hexagonal Bi2O3 (P6_3, No. 173) by r2SCAN => volumetric mass density 7.03 g/cm3, formation energy with respect to competing phases 75 meV atom⁻¹, cohesive energy 3.83 eV per atom; vs measured: Bi2O3 (P21/c): cohesive energy 3.61 eV per atom (heats of formation); Bi2O3 (α, P21/c): density 9.2 g/cm³ (directly measured density)